Calculated properties

- hexagonal KSnBi (P63mc): r2SCAN+rVV10 mean Bader charge (K) 0.75 e, mean Bader charge (Sn) -0.13 e, mean Bader charge (Bi) -0.62 e
- orthorhombic FeNbTe2 (Pmna): r2SCAN+rVV10 mean Bader charge (Fe) 0.10 e, mean Bader charge (Nb) 1.02 e, mean Bader charge (Te) -0.56 e
- monoclinic Rb3Pm2SmO6 (C2/m): DFT-r2SCAN mean Bader charge (Rb) 0.80 e, mean Bader charge (Pm) 2.11 e, mean Bader charge (Sm) 2.11 e, mean Bader charge (O) -1.46 e
- trigonal Sr3Mg2Au4Ga2 (P-3m1): DFT-r2SCAN mean Bader charge (Sr) 1.41 e, mean Bader charge (Mg) 1.44 e, mean Bader charge (Au) -1.73 e, mean Bader charge (Ga) -0.10 e
- hexagonal Hf4GeC2Bi (P-6m2): DFT-r2SCAN mean Bader charge (Hf) 1.68 e, mean Bader charge (Ge) -1.22 e, mean Bader charge (C) -2.28 e, mean Bader charge (Bi) -0.92 e
- monoclinic Cs2ZrBr4Cl2 (C2/m): r2SCAN+rVV10 mean Bader charge (Cs) 0.87 e, mean Bader charge (Zr) 2.34 e, mean Bader charge (Br) -0.67 e, mean Bader charge (Cl) -0.71 e
- rhombohedral Rb4U3PuTe8 (R-3m): r2SCAN+rVV10 mean Bader charge (Rb) 0.78 e, mean Bader charge (U) 1.73 e, mean Bader charge (Pu) 1.57 e, mean Bader charge (Te) -1.23 e
- CaB2C2 (P4/mbm): DFT-r2SCAN mean Bader charge (Ca) 1.49 e, mean Bader charge (B) 1.84 e, mean Bader charge (C) -2.59 e
- C14H10ClN3S (P-1): r2SCAN+rVV10 mean Bader charge (C) 0.14 e, mean Bader charge (H) 0.12 e, mean Bader charge (N) -0.97 e, mean Bader charge (S) -0.02 e, mean Bader charge (Cl) -0.24 e
- Sr3CaMg2 (P4/mmm): DFT-r2SCAN mean Bader charge (Sr) 1.07 e, mean Bader charge (Ca) -0.47 e, mean Bader charge (Mg) -1.36 e
- tetragonal Y3Co2Ga (P4/mmm): DFT-r2SCAN mean Bader charge (Y) 1.46 e, mean Bader charge (Co) -1.49 e, mean Bader charge (Ga) -1.39 e
- triclinic C9H14N2O2 (P-1): r2SCAN+rVV10 mean Bader charge (C) 0.42 e, mean Bader charge (H) 0.10 e, mean Bader charge (O) -1.25 e, mean Bader charge (N) -1.31 e